Calculated properties

Pr-doped tetragonal (P42/nmc) Hf0.5Zr0.5O2 with Pr on 12.5% of cation sites and compensating vacancies on 3.12% of O sites, stress-free, one quasi-random Hf14Zr14Pr4O62 cell
functional: r²SCAN+rVV10
remark: the tetragonal cell is distorted, and is tetragonal only on average
unit-cell volume per cation site: 34.20 Å^3

O-deficient orthorhombic Pca2_1 ZrO2 with uncompensated vacancies on 3.12% of the O sites, (111) film at -2% biaxial strain, Zr32O62 cell, lowest unconstrained path found for polarization reversal in 32 formula units
functional: r²SCAN+rVV10
transition-state cell volume normalised by the number of cation sites: 33.13 Å^3
calculated E_g (at the transition state): 1.65 eV

polar orthorhombic (Pca21) HfO2 with Y on 12.5% of the cation sites and compensating vacancies on 3.12% of the O sites, clamped to the polar phase's (001) plane at 0% biaxial strain, in its own lowest orientation, one quasi-random Hf28Y4O62 cell
functional: r²SCAN+rVV10
unit-cell volume per cation site: 33.87 Å^3
mean in-plane stress (tensile positive): 0.0 GPa

Mg/Zr co-substituted wurtzite AlN with cation-site fractions of 8.33% Mg and 8.33% Zr, (0001) film at +1% biaxial strain, one quasi-random Al40Mg4Zr4N48 cell, uniform polarization reversal through the layered hexagonal structure
functional: r²SCAN+rVV10
transition-state cell volume normalised by the number of cation sites: 19.74 Å^3
c/a ratio at the saddle point: 1.384
calculated E_g (at the transition state): 1.99 eV

Pca2_1 Hf0.5Zr0.5O2:Sr with 3.12% Sr on the cation sublattice and 1.56% compensating plus 1.56% uncompensated V_O on the O sublattice, stress-free, one quasi-random Zr16Hf15SrO62 cell, uniform polarization reversal with oxygen crossing the cation planes, through Pbcm
functional: r²SCAN+rVV10
transition-state cell volume normalised by the number of cation sites: 32.91 Å^3
calculated E_g (at the transition state): 1.48 eV

tetragonal (P42/nmc) ZrO2 with Sc on 12.5% of the cation sites and W on 6.25% of the cation sites, stress-free, one quasi-random Zr26Sc4W2O64 cell
functional: r²SCAN+rVV10
unit-cell volume per cation site: 33.52 Å^3

wurtzite AlN with 8.33% of the anions replaced by As, stress-free, Al48N44As4 cell, uniform polarization reversal through the layered hexagonal structure
functional: r²SCAN+rVV10
transition-state cell volume normalised by the number of cation sites: 21.28 Å^3
c/a ratio at the saddle point: 1.262
calculated E_g (at the transition state): 2.23 eV

vacancy-compensated Lu-doped Pca2₁ HfO2, Lu on 6.25% of cation sites and vacancies on 1.56% of O sites, (111) film at -2% biaxial strain, one quasi-random Hf30Lu2O63 cell, uniform polarization reversal with the polar and spacer layers swapping roles
functional: r²SCAN+rVV10
transition-state cell volume normalised by the number of cation sites: 32.89 Å^3
calculated E_g (at the transition state): 4.22 eV